Relaxed structures from a DFT study of an Al vacancy near the interface of SiO2 on the polar faces of Al0.25Ga0.75N

They can include metastable forms and reference structures, such as a clean host or a free molecule. Learned potentials proposed many of the starting structures, and made any amorphous part.

A periodic cell (Al39Ga118H12N150O146Si66, charge +1), relaxed in HSE06:
531
Lattice="11.0371 11.4701 0 -11.9201 11.4701 0 0.8757 -0.6175 24.9292" pbc="T T T"
N 2.283 8.838 0.416
N -2.983 7.176 0.491
N -9.175 8.836 0.455
N -3.416 18.637 0.474
N -6.854 11.061 0.598
N 4.635 11.093 0.556
N -2.074 4.156 0.69
N 3.284 5.712 0.699
N 0.161 6.445 0.705
N -6.055 7.931 0.696
N 5.42 7.939 0.703
N -2.515 15.625 0.694
N -5.673 16.353 0.731
N 5.8 16.363 0.749
N 2.856 17.186 0.726
N -0.273 17.911 0.715
N -0.727 9.561 0.848
N 7.788 10.339 0.83
N -1.103 1.134 0.932
N 1.035 3.393 0.853
N -3.695 10.318 0.855
N -10.032 11.883 0.876
N 1.444 11.881 0.869
N -1.548 12.602 0.937
N -4.693 13.37 0.878
N 6.787 13.378 0.873
N 0.596 14.862 0.859
N -1.162 21.031 0.853
N -7.783 14.163 0.96
N 3.694 14.172 0.953
Ga 4.074 9.33 1.109
Ga -1.188 7.71 1.231
Ga 7.232 8.519 1.228
Ga -7.382 9.298 1.222
Ga -3.888 16.873 1.245
Ga -1.615 19.178 1.232
Ga -0.324 4.698 1.337
Ga -3.449 5.407 1.251
Al 5.016 6.16 1.311
Ga 1.919 7.031 1.252
Ga -4.258 8.508 1.309
Al -10.419 10.063 1.283
Al 1.046 10.066 1.274
Ga 6.355 11.561 1.341
Ga -8.17 12.314 1.32
Ga 3.305 12.329 1.301
Ga -0.761 16.166 1.344
Ga 1.486 18.503 1.27
Ga -2.461 2.394 1.407
Ga 2.788 3.97 1.423
Al -1.994 10.854 1.438
Al 9.493 10.858 1.432
Ga -5.126 11.549 1.355
Ga -2.905 13.86 1.412
Ga 2.348 15.447 1.429
Al 4.58 17.643 1.38
Al 0.597 1.652 1.458
Al 0.152 13.123 1.459
Ga -6.007 14.635 1.501
Ga 5.469 14.644 1.502
N 3.875 9.455 3.081
N -3.441 5.45 3.242
N 4.942 5.942 3.199
N -1.206 7.719 3.213
N 7.463 8.562 3.158
N -7.368 9.227 3.224
N 1.082 9.99 3.198
N -3.876 16.913 3.247
N -1.617 19.186 3.216
N 0.667 21.453 3.203
N 0.632 1.643 3.322
N -0.308 4.689 3.285
N 1.97 7.01 3.254
N -4.317 8.482 3.259
N -2.039 10.796 3.312
N 9.463 10.806 3.31
N -5.145 11.552 3.305
N 6.338 11.565 3.299
N -8.189 12.323 3.292
N 3.281 12.346 3.281
N 0.187 13.115 3.323
N -0.744 16.16 3.29
N 4.57 17.689 3.28
N 1.542 18.485 3.258
N 2.801 3.985 3.36
N -2.942 13.872 3.356
N 8.537 13.877 3.352
N -6.002 14.656 3.416
N 5.471 14.679 3.414
N 2.368 15.474 3.363
Ga -1.143 1.135 3.93
Ga 1.021 3.43 3.948
Ga -2.087 4.213 3.925
Al 3.203 5.729 3.937
Ga 0.149 6.477 3.877
Ga -2.967 7.22 3.896
Al -6.052 7.989 3.867
Al 2.315 8.744 3.9
Ga -0.716 9.5 3.864
Ga -3.82 10.268 3.917
Ga 7.683 10.336 3.94
Ga -6.903 11.017 3.922
Ga 4.587 11.077 3.93
Ga -9.964 11.796 3.878
Ga 1.508 11.803 3.874
Ga -1.591 12.59 3.93
Ga 3.682 14.143 3.948
Ga 0.595 14.905 3.948
Ga -2.511 15.666 3.931
Al 5.883 16.45 3.921
Al 2.829 17.223 3.911
Ga -0.251 17.945 3.879
Ga -3.345 18.644 3.922
Al 1.95 20.23 3.885
Ga -1.125 20.972 3.864
Ga -4.7 13.323 3.973
Ga 6.775 13.359 3.971
Ga -7.795 14.118 3.95
Al -5.549 16.394 3.953
N 3.232 5.753 5.824
N 0.191 6.452 5.85
N -2.951 7.245 5.848
N -6.059 8.026 5.778
N 2.402 8.738 5.809
N -0.703 9.511 5.81
N -9.979 11.811 5.823
N 1.501 11.809 5.82
N -5.582 16.434 5.832
N 5.889 16.443 5.816
N 2.798 17.227 5.813
N 1.967 20.21 5.812
N -1.14 20.982 5.812
N 0.996 3.443 5.878
N -2.034 4.214 5.871
N -3.852 10.306 5.873
N 7.632 10.314 5.881
N -6.877 11.008 5.886
N 4.6 11.012 5.88
N -1.595 12.58 5.864
N 9.883 12.585 5.864
N -4.722 13.303 5.906
N 6.753 13.306 5.904
N -7.802 14.12 5.889
N 3.677 14.123 5.885
N 0.559 14.913 5.878
N -2.474 15.683 5.877
N -0.245 17.919 5.852
N -3.379 18.707 5.859
N 5.426 8.018 6.114
Al 1.926 6.98 6.438
Al 1.496 18.453 6.424
Ga 0.622 1.62 6.475
Ga 2.777 3.945 6.466
Al -0.294 4.696 6.456
Ga -3.396 5.464 6.517
Ga 5.002 6.176 6.548
Ga -1.175 7.743 6.464
Ga -4.301 8.505 6.497
Ga 7.251 8.52 6.533
Al -7.331 9.253 6.451
Al 4.093 9.301 6.484
Ga 1.044 10.041 6.461
Ga -2.048 10.78 6.45
Ga 9.45 10.788 6.457
Al -5.151 11.551 6.487
Al 6.328 11.56 6.497
Ga -8.218 12.307 6.481
Ga 3.253 12.325 6.482
Ga 0.178 13.093 6.473
Ga -2.931 13.862 6.461
Ga 8.545 13.869 6.459
Ga -6.018 14.637 6.499
Ga 5.46 14.661 6.49
Ga 2.342 15.433 6.457
Al -0.729 16.165 6.457
Ga -3.828 16.926 6.54
Ga 4.576 17.719 6.501
Ga -1.592 19.213 6.469
Ga 0.623 21.503 6.457
N -0.291 4.667 8.338
N 1.934 6.96 8.332
N -0.732 16.136 8.338
N 1.494 18.432 8.324
N 0.653 1.576 8.416
N 2.812 3.917 8.396
N -1.196 7.771 8.407
N -7.296 9.231 8.363
N 4.172 9.239 8.386
N -10.408 10.093 8.42
N 1.07 10.093 8.421
N -2.035 10.766 8.383
N 9.444 10.766 8.387
N -5.155 11.575 8.38
N 6.322 11.575 8.386
N -8.244 12.354 8.434
N 3.235 12.356 8.432
N 0.214 13.045 8.414
N -2.938 13.853 8.377
N 8.54 13.853 8.375
N -6.05 14.694 8.447
N 5.428 14.698 8.441
N 2.373 15.39 8.389
N -1.636 19.24 8.412
N -3.439 5.443 8.467
N -6.413 6.246 8.493
N 5.059 6.229 8.527
N -4.34 8.48 8.459
N 7.151 8.483 8.487
N -3.881 16.913 8.482
Ga 0.119 6.461 8.945
Ga 2.373 8.756 8.935
Al -7.801 14.143 8.946
Al 3.679 14.149 8.941
Ga -0.314 17.93 8.942
Ga 1.946 20.231 8.916
Ga 1.032 3.387 9.041
Ga -2.06 4.165 9.018
Ga -3.816 10.28 9.002
Ga 7.668 10.292 9.019
Ga -6.913 11.039 9.025
Ga 4.565 11.052 9.043
Al -9.96 11.838 9.049
Ga -1.605 12.568 8.973
Ga 9.873 12.572 8.976
Ga -4.706 13.374 9.027
Ga 6.771 13.383 9.025
Ga 0.596 14.859 9.036
Ga -2.496 15.63 9.024
Ga 2.841 17.155 9.029
Ga 3.268 5.677 9.054
Ga -2.962 7.239 9.104
Al -6.051 8.007 9.149
Ga -0.7 9.538 9.082
Al 1.519 11.84 9.052
Al 5.883 16.423 9.136
Ga -3.39 18.703 9.126
Ga -1.135 21.008 9.085
Al 5.426 8.005 9.159
Al -5.592 16.41 9.158
N -7.831 14.195 10.78
N 3.649 14.195 10.774
N 1.923 20.157 10.85
N -2.042 4.103 10.925
N 0.157 6.486 10.864
N 2.359 8.683 10.863
N -3.779 10.29 10.916
N 7.701 10.293 10.929
N -1.616 12.584 10.873
N 9.861 12.584 10.875
N -2.482 15.573 10.93
N -0.279 17.956 10.862
N 0.993 3.306 10.982
N 3.2 5.721 11.029
N -2.941 7.242 11.041
N -6.944 11.021 11.011
N 4.534 11.024 11.021
N -9.925 11.856 10.997
N 1.557 11.857 11
N -4.662 13.383 10.972
N 6.816 13.384 10.971
N 0.554 14.777 10.979
N 2.767 17.192 11.009
N -6.131 8.078 11.138
N 5.346 8.078 11.144
N -0.646 9.58 11.077
N -5.602 16.396 11.109
N 5.877 16.401 11.095
N -3.378 18.71 11.059
N -1.087 21.049 11.081
Al 1.873 6.95 11.197
Al 1.44 18.423 11.174
Ga -0.281 4.67 11.524
Ga -2.043 10.832 11.546
Ga -5.122 11.579 11.516
Ga 6.357 11.585 11.526
Ga -8.115 12.466 11.496
Ga 3.365 12.475 11.508
Al -2.893 13.836 11.55
Al 8.585 13.838 11.549
Ga -0.718 16.14 11.523
Al 0.55 1.535 11.555
Ga -10.294 10.049 11.576
Ga 1.179 10.053 11.581
Ga 9.441 10.832 11.555
Al 0.11 13.007 11.554
Ga -6.097 14.545 11.585
Ga 5.381 14.553 11.574
Ga 2.31 15.362 11.644
Ga 2.748 3.884 11.656
Ga -3.314 5.406 11.661
Ga -1.147 7.739 11.739
Ga -4.257 8.541 11.679
Ga 7.223 8.541 11.69
Al -7.531 9.333 11.651
Al 3.944 9.334 11.661
Ga -3.755 16.871 11.671
Ga -1.576 19.206 11.746
Ga 4.975 6.214 11.807
Ga 4.534 17.687 11.797
O -6.849 13.457 13.034
O 4.628 13.456 13.027
O -8.795 9.734 13.103
O 2.682 9.732 13.11
O 0.233 0.935 13.165
H 2.799 3.772 13.178
O -0.205 12.406 13.165
O -2.597 13.602 13.238
O 8.878 13.601 13.238
H 2.365 15.25 13.167
O -0.091 5.147 13.256
H -0.937 7.851 13.257
O -4.981 11.399 13.284
O 6.495 11.402 13.292
O -0.543 16.619 13.255
H -1.36 19.321 13.263
O -2.775 5.255 13.372
O -3.95 8.918 13.444
O -3.23 16.709 13.383
O 7.525 8.92 13.455
O 4.977 6.055 13.631
O 4.53 17.521 13.622
O -2.395 11.039 13.716
O 9.081 11.04 13.722
Si -1.617 12.548 13.947
Si 9.859 12.55 13.949
Si -3.98 10.409 14.031
Si 7.496 10.411 14.04
Si -1.392 5.236 14.189
Si -1.841 16.703 14.191
O 3.264 7.692 14.642
Si -6.718 13.74 14.646
Si 4.759 13.742 14.64
O 2.824 19.166 14.637
Si -8.476 9.277 14.684
Si 3 9.273 14.69
O -5.546 14.881 14.78
O 5.935 14.879 14.773
O -7.091 10.044 14.919
O 4.385 10.041 14.924
Si 4.133 6.354 14.969
Si 3.691 17.826 14.963
O -8.191 14.177 15.148
O 3.285 14.184 15.137
O -1.311 3.996 15.214
O 2.997 5.218 15.233
O -1.387 6.544 15.176
O -1.753 15.469 15.222
O 2.551 16.694 15.232
O -1.839 18.019 15.169
O -0.844 1.454 15.48
O -1.285 12.924 15.479
O -4.557 10.475 15.551
O 6.916 10.478 15.559
O -6.309 12.482 15.556
O 5.16 12.483 15.553
O 1.157 3.226 15.687
O 0.715 14.697 15.684
Si 2.688 3.741 15.822
O 1.874 9.545 15.815
O -9.6 9.553 15.811
Si 2.246 15.216 15.816
O -3.73 5.581 15.888
Si -6.102 10.914 15.853
Si 5.37 10.918 15.856
O -4.176 17.053 15.894
Si -0.408 2.946 16.007
Si -0.849 14.415 16.007
Si -4.803 15.539 16.072
Si 6.677 15.54 16.066
O -6.441 6.57 16.329
O 5.035 6.569 16.338
Si -2.536 6.657 16.288
Si -2.982 18.13 16.287
O -2.845 8.252 16.526
O 8.634 8.256 16.527
O -0.568 9.644 16.647
O -1.004 21.115 16.644
O -3.783 14.479 16.738
O 7.695 14.479 16.734
O 5.483 15.735 17.145
Si 0.958 9.387 17.16
O -5.996 15.733 17.153
Si 0.523 20.863 17.157
O -6.576 10.569 17.35
O 2.973 3.788 17.388
Si -2.013 9.381 17.354
Si 9.471 9.383 17.351
O 4.889 10.578 17.352
O 2.535 15.258 17.382
O -0.859 3.048 17.57
O -2.875 10.73 17.633
O 8.612 10.733 17.63
O -1.297 14.513 17.571
Si 5.582 5.757 17.668
O -2.021 6.164 17.742
Si 5.142 17.23 17.661
O -2.463 17.636 17.739
O 1.072 7.932 17.91
O 0.642 19.407 17.905
Si -2.413 2.96 18.07
Si -2.851 14.428 18.073
O -10.054 10.536 18.23
O 1.421 10.533 18.229
O -4.566 6.271 18.488
O 6.912 6.269 18.494
Si 3.124 4.605 18.749
O 4.382 5.63 18.731
Si 2.683 16.078 18.741
O 3.941 17.102 18.723
O -2.04 20.379 18.849
Si -3.058 5.768 18.92
O -1.603 8.906 18.851
Si -6.543 11.009 18.903
Si 4.933 11.011 18.906
O -3.044 13.05 18.869
O 8.431 13.052 18.865
Si -3.498 17.237 18.918
O 1.821 5.535 18.974
Si -3.449 11.501 18.96
Si 8.031 11.503 18.955
O 1.38 17.009 18.965
O -2.903 4.156 19.063
O -7.43 12.356 19.11
O 4.051 12.359 19.124
O -3.339 15.626 19.065
O -5.02 11.395 19.181
O 6.461 11.388 19.173
Si 1.375 7.059 19.27
Si 0.943 18.535 19.264
O 3.387 3.424 19.806
O -7.029 9.727 19.788
O 4.45 9.724 19.788
Si -10.235 11.09 19.756
Si 1.239 11.092 19.752
O 2.939 14.898 19.8
O 2.106 1.165 19.966
O 2.602 7.804 20.008
O 1.658 12.639 19.958
O 2.169 19.272 20.01
Si -8.334 13.317 20.07
Si 3.136 13.323 20.07
Si -1.526 9.836 20.183
Si 9.955 9.841 20.18
O -0.288 10.861 20.185
O 11.194 10.863 20.186
O -2.579 6.486 20.281
O 0.092 6.887 20.267
O -2.817 10.783 20.269
O 8.664 10.786 20.265
O -3.017 17.959 20.276
O -0.344 18.369 20.257
Si -8.208 9.098 20.71
Si 3.264 9.1 20.703
O -9.336 10.25 20.8
O 2.143 10.258 20.796
Si -1.3 7.121 21.047
Si -1.736 18.597 21.034
O -1.442 8.711 21.32
O -1.89 20.185 21.318
O -7.576 13.356 21.494
O 3.882 13.373 21.5
O -6.127 11.214 22.099
O 5.349 11.239 22.076
O -7.839 8.655 22.236
O 3.626 8.656 22.233
O -1.817 17.931 22.543
O -1.387 6.459 22.558
Si -6.672 12.629 22.59
Si 4.794 12.646 22.588
O 5.361 4.195 23.226
O 1.529 7.323 23.242
O -5.329 8.638 23.177
O 6.141 8.657 23.199
O 4.921 15.678 23.23
O 0.002 4.28 23.294
O 2.758 4.726 23.317
O -0.437 15.759 23.3
O 1.123 18.785 23.264
O -1.267 1.917 23.392
O -2.695 4.099 23.393
O -4.078 6.257 23.408
O 7.404 6.263 23.398
O -5.478 13.411 23.366
O -1.718 13.395 23.393
O 5.986 13.418 23.376
O -3.13 15.59 23.394
O 2.325 16.172 23.355
O 1.562 0.879 23.522
O 4.697 6.611 23.544
Si 2.671 8.391 23.532
Ga -5.454 10.375 23.533
Ga 6.048 10.412 23.5
O 7.796 10.911 23.542
O 1.104 12.363 23.527
O -2.745 8.331 23.58
O 8.737 8.323 23.588
O -1.14 10.349 23.643
O 10.365 10.342 23.631
O -3.712 10.909 23.593
O 4.238 18.089 23.557
Si 2.271 19.849 23.554
Ga 1.19 5.578 23.67
Si -2.522 6.746 23.678
O -9.452 9.864 23.689
O 1.994 9.877 23.668
O -7.782 12.132 23.741
O 3.685 12.126 23.732
Ga -4.893 15.175 23.707
Ga 6.58 15.192 23.724
Ga 0.766 17.043 23.685
Si -2.95 18.203 23.662
Si -1.266 3.461 23.801
Si 4.207 5.078 23.826
Si -5.324 7.237 23.849
Si 6.16 7.24 23.831
Si -1.704 14.937 23.804
Ga -0.184 0.592 23.877
Ga -0.641 12.064 23.883
Si 3.772 16.552 23.853
Si -2.611 9.854 24.015
Si 8.887 9.859 23.988
Si -9.188 11.415 24.047
Si 2.275 11.423 24.038
H 1.935 2.75 24.759
H 0.088 9.044 24.759
H -3.85 12.718 24.783
H 7.628 12.737 24.778
H 1.499 14.225 24.764
H -0.336 20.512 24.762
H -6.813 13.576 24.876
H 4.669 13.595 24.87
